First-principles data

Task: estimate the PBEsol on HSE06 geometries result for an interstitial Fe atom in zinc blende GaAs (F$\bar{4}$3m, no. 216) (charge +1, spin 3/2, about C3v symmetry, nucleus: Ga with 4 As at 2.45 to 2.47 Å, 4.74 Å from the atom with the most spin, mean of 3 alike) (remark: the isotropic part lacks core polarization).
Answer: isotropic hf interaction constant a of ⁶⁹Ga 6.93 MHz and axial hyperfine coupling constant b of ⁶⁹Ga (with A∥ = a + 2b) 0.66 MHz

Q: What does HSE06 hybrid DFT give for P replacing N neighboring F replacing N in hexagonal GaN (charge +1, spin 1/2, about C1 symmetry, nucleus: Ga with 3 N at 1.94 Å and 1 P at 2.25 Å, 3.6 Å from the atom with the most spin) (remark: this charge is never the stable one; the isotropic part lacks core polarization)?
A: The isotropic hf interaction constant a of ⁶⁹Ga is 42.0 MHz and the axial hyperfine coupling constant b of ⁶⁹Ga (with A∥ = a + 2b) is 2.65 MHz.

Q: What does HSE06 hybrid DFT give for W on In's site in InGaZnO4 (P2/m) (Ga and Zn ordered in rows, charge +1, spin 1, on the In site with 6 O at a mean 2.19 Å, about C2h symmetry, nucleus: Ga with 5 O at 1.86 to 2.16 Å, 3.61 Å from the atom with the most spin, mean of 2 alike) (remark: sensitive to the k-mesh; rough, as it's sensitive to the k-mesh; the isotropic part lacks core polarization)?
A: The isotropic hf interaction constant a of ⁶⁹Ga is 15.1 MHz and the axial hyperfine coupling constant b of ⁶⁹Ga (with A∥ = a + 2b) is 0.73 MHz.

Q: What does r2SCAN on HSE06 geometries give for Ga replacing Si neighboring Ga replacing Si in α-quartz SiO$_2$ (charge -1, spin 1/2, about C1 symmetry, nucleus: Ga with 4 O at 1.77 to 1.92 Å, part of the defect, 1.92 Å from the atom with the most spin) (remark: the isotropic part lacks core polarization; in a test radical the isotropic part was over 25% off the all-electron value)?
A: The isotropic hf interaction constant a of ⁶⁹Ga is -74.3 MHz and the axial hyperfine coupling constant b of ⁶⁹Ga (with A∥ = a + 2b) is -1.86 MHz.

Q: What does r2SCAN on HSE06 geometries give for Zn replacing Ga neighboring C replacing O in beta-Ga$_2$O$_3$ (C2/m, no. 12) (charge 0, spin 1/2, on the Ga site with 4 O at a mean 1.84 Å and the O site with 3 Ga at a mean 1.87 Å, about C1 symmetry, nucleus: Ga with 4 O at 1.80 to 2.00 Å, 2.8 Å from the atom with the most spin) (remark: the isotropic part lacks core polarization; in a test radical the isotropic part was over 25% off the all-electron value)?
A: The isotropic hf interaction constant a of ⁶⁹Ga is 95.2 MHz and the axial hyperfine coupling constant b of ⁶⁹Ga (with A∥ = a + 2b) is 6.32 MHz.

Task: estimate the HSE06 hybrid DFT result for a vacancy on the P sublattice neighboring Cd replacing Ga in zinc blende GaP (F$\bar{4}$3m, no. 216) (charge +1, spin 1/2, about Cs symmetry, nucleus: Ga with 4 P at 2.36 to 2.39 Å, 3.68 Å from the atom with the most spin, mean of 2 alike, the lower in isotropic coupling's size of 2 such) (remark: this charge is never the stable one; the isotropic part lacks core polarization).
Answer: isotropic hf interaction constant a of ⁶⁹Ga 16.5 MHz and axial hyperfine coupling constant b of ⁶⁹Ga (with A∥ = a + 2b) 1.92 MHz

Task: estimate the r2SCAN on HSE06 geometries result for Ga replacing Zr neighboring Al replacing Zr in monoclinic ZrO$_2$ (charge -1, spin 1/2, about C1 symmetry, nucleus: Ga with 4 O at 1.91 to 1.93 Å, part of the defect, 2.69 Å from the atom with the most spin) (remark: this charge is never the stable one; the isotropic part lacks core polarization; in a test radical the isotropic part was over 25% off the all-electron value).
Answer: isotropic hf interaction constant a of ⁶⁹Ga -33.3 MHz and axial hyperfine coupling constant b of ⁶⁹Ga (with A∥ = a + 2b) -0.56 MHz

Task: estimate the DD-PBE0 on HSE06 geometries result for Li replacing Al neighboring Ga replacing Al in wurtzite AlN (charge 0, spin 1, about Cs symmetry, nucleus: Ga with 4 N at 1.92 to 1.95 Å, part of the defect, 3.17 Å from the atom with the most spin) (remark: the isotropic part lacks core polarization).
Answer: isotropic hf interaction constant a of ⁶⁹Ga -47.0 MHz and axial hyperfine coupling constant b of ⁶⁹Ga (with A∥ = a + 2b) -0.75 MHz